Simulation summary

| Compound | Space group | Case | experimental value | Method | Remark | Result |
|---|---|---|---|---|---|---|
| ordered In$_{0.5}$Ga$_{0.5}$S | P3m1 | 2D sheet, 3 layers thick | - | r2SCAN+D3(BJ) | doubtful | electron affinity 4.21 eV |
| intermetallic AuAg$_{3}$ | P6$_{3}$/mmc | - | - | PBEsol | - | lattice constant a 5.736 Å; lattice constant c 4.699 Å; density 12.91 g/cm³; mean distance to the nearest neighbour 2.866 Å; shortest distance between two atoms 2.866 Å |
| PtNiSi2 | P4mm | - | - | PET-OMat-S (machine-learned potential) | - | formation energy -0.48 eV per atom |
| bct C | I4/mmm | P substituting for C, 1 in 32 | - | LDA | - | lattice constant a 4.385 Å; lattice constant c 2.513 Å; mean distance from the doped site to its 4 nearest neighbours 1.709 Å; change in volume per atom 4.175 % |
| bismuth iron aluminum oxide BiFe$_{2}$AlO$_{6}$ | R3 | Sn incorporated on the Fe sublattice (site 1 of 2), site fraction 1/8 | - | r2SCAN | doubtful: it includes the strain energy of another functional's geometry | substitution energy 0.48 eV |
| HfSn2Te6 | - | sheet | - | LDA | - | density of states within about 0.4 eV of the Fermi level 0.405 states/eV per atom |
| titanium niobium oxide TiNbO$_{4}$ | I-4m2 | (100) facet, film thickness 3.9 Å | - | PBEsol | - | work function 3.98 eV |
| Mg3Si2GeN3P3 | P31m | - | - | r2SCAN | doubtful | mean electron effective mass 0.47 electron masses |
| europium oxide EuO | Fm-3m | neutral vacant O site, supercell of 32 atoms | - | PBEsol | - | net spin moment of the cell 112.4 μB; largest spin moment on one atom 6.543 μB |
| cotunnite F$_{2}$Pb | - | (010) facet, film thickness 7.8 Å | bulk F2Pb (phase not stated): band gap = 5.8 eV (300 K) | HSE06 | - | calculated band gap 5.68 eV |
| AsGa$_{4}$PSb$_{2}$ | P1 | - | - | r2SCAN | - | lattice constant a 4.137 Å; lattice constant b 7.167 Å; lattice constant c 7.179 Å |
| ZrTiSi2 | P21/m | - | - | PET-MAD-S 1.6 (machine-learned potential) | without LO-TO splitting | highest zone-center phonon frequency 422 cm⁻¹ |